CdMgO6Sn2 (R3, No. 146), biaxial ε_∥ = +1.5%, (10-10) plane by HSE06@PBE -> theoretical band-gap energy 3.25 eV
In2Te5 (I4/m, No. 87) by DFT-HSE06 -> theoretical band-gap energy 1.43 eV
AlCoNb2S2 (Pm, No. 6), -1% strain applied along the [100] axis by DFT-PBE -> theoretical band-gap energy 0.00 eV
Mg4O7Zn3 (Cm, No. 8) by DFT (LDA) -> theoretical band-gap energy 2.64 eV
CoFePd (Pmm2, No. 25) by DFT-PBE -> theoretical band-gap energy 0.00 eV
In6S2SeTe3, freestanding sheet by HSE06@PBE -> theoretical band-gap energy 2.06 eV
Ag2AlAsPt2 (P4mm, No. 99), biaxial ε_∥ = -1%, (100) plane by DFT-PBEsol -> theoretical band-gap energy 0.00 eV
AsIn2P (P-4m2, No. 115) by DFT-PBEsol (remark: doubtful: the gap is so narrow that the bands may be crossed or inverted) -> theoretical band-gap energy 0.05 eV
Cd5S2Se4Zn (P3m1, No. 156) by PBE0@PBE -> theoretical band-gap energy 2.26 eV
AgO3Ta (C2/c, No. 15) by HSE06+D3(BJ)-ATM -> theoretical band-gap energy 3.52 eV
O6Sr2VZr (P4/mmm, No. 123), biaxially strained by +4.5% in the (001) plane, cell otherwise fixed by DFT-PBE -> theoretical band-gap energy 0.00 eV
cubic RbPbBr3 (Pm-3m), at 2 GPa by SCAN -> theoretical band-gap energy 1.55 eV
SrAuBi (P63/mmc) by revTPSS -> theoretical band-gap energy 0.00 eV
Ir2Si (P63/mmc, No. 194) by MS2 -> theoretical band-gap energy 0.00 eV
FeNiTe2 (P-3m1, No. 164), biaxial ε_∥ = -2.4%, (11-20) plane by DFT-PBEsol -> theoretical band-gap energy 0.00 eV
MgZnW2O8 (P2), +3% biaxial strain in the (001) plane by DFT-HSE06 -> theoretical band-gap energy 4.33 eV